First-principles data

With PBEsol, we obtain for monoclinic Cs$_{2}$CaCd$_{2}$Te$_{4}$ in C2/m, no. 12 an average volume per atom of 36.7 Å³ per atom.
With LDA, we obtain for WCo in Pmma a near-Fermi-level density of states (DOS, window half-width ≈ 0.2 eV) of 0.832 states/eV per atom and a Fermi velocity averaged over the Fermi surface of 3.907 10⁵ m/s.
Calculations on orthorhombic SrCuZn$_{2}$Ga in Imm2, no. 44 with LDA yield a heat of formation of -0.22 eV per atom.
With evGW0@r²SCAN, we obtain for Ag2Ga2Te3S in C2 a calculated VBM–CBM gap of 1.43 eV.
Calculations on hexagonal Dy$_{2}$Ni$_{2}$Te in P$\bar{6}$m2, no. 187 with HSE12s yield a maximum local spin moment of 5.071 Bohr magnetons.
With r²SCAN, we obtain for tetragonal Ba$_{3}$SiO$_{5}$ (tribarium silicate) in I4/mcm, no. 140 a mean high-frequency relative permittivity of 3.554, an orientationally averaged refractive index in the long-wavelength limit of 1.885 and a Δn (n$_{e}$ − n$_{o}$) of -0.011.
With HISS, we obtain for tetragonal BaMg$_{2}$Zn$_{2}$ in I4/mmm, no. 139 a calculated VBM–CBM gap of 0.00 eV.
With PET-MAD-S 1.6 (machine-learned potential), we obtain for tetragonal MgLaAuGe$_{2}$ in I$\bar{4}$m2, no. 119 a heat of formation of -0.73 eV per atom.